Computed values

bare Pt(111), one impact of a neutral 4 eV Xe atom, incident at 45° from the normal, on a line that passes 1.37 Å from Pt at the top and 0.74 Å from Pt at the top, slab at 0 K, depths below the host's highest atom, negative above it by r2SCAN molecular dynamics (remark: one trajectory, not a mean) => projectile's kinetic energy 142.3 fs into the simulation 2.05 eV, projectile's kinetic energy 172.3 fs into the simulation 2.09 eV, projectile's kinetic energy 244.3 fs into the simulation 2.59 eV, projectile's kinetic energy 280.3 fs into the simulation 2.62 eV, projectile's kinetic energy 316.3 fs into the simulation 2.59 eV, projectile's kinetic energy 388.3 fs into the simulation 2.54 eV
amorphous SiO<sub>2</sub> with 4.1 OH/nm², tricarbonyl(1,3-cyclohexadiene)ruthenium adsorbed on a full inhibitor layer of trimethoxy(propyl)silane (bound by Si(nPr)(OMe)3 + H* → SiC5H13O2* + CH4O; 2.8 per nm²), less one molecule per cell,, 1.45 nm² periodic slab model by optB88-vdW//r2SCAN+rVV10 (remark: not checked against measurements; one patch of a glass that a learned potential made; the slab has a lower form) => molecular ΔE<sub>ads</sub> (negative for binding) -0.98 eV
MgCu2-type BaPd<sub>2</sub>, DFT-r2SCAN optimised crystal structure by HSE06 + Boltzmann transport with a constant relaxation time (remark: the same calculation in r2SCAN missed its lab check on Hall coefficients for a constant mean free path; the mean Hall coefficient's sign depends on the scattering that is assumed) => ordinary Hall coefficient for ω<sub>cτ</sub> ≪ 1 at 295 K (R<sub>H</sub> < 0 for electrons) 13.8 ×10⁻¹⁰ m³/C
SiH<sub>2</sub>N(CH<sub>3</sub>)<sub>2</sub>* → N(CH<sub>3</sub>)<sub>2</sub>* + SiH<sub>2</sub>* step on the Ni-terminated (100) facet of δ-Ni<sub>2</sub>Si, indexed with b < a < c by rev-vdW-DF2 (remark: this method missed its lab check) => forward activation barrier from the adsorbed reactant 1.23 eV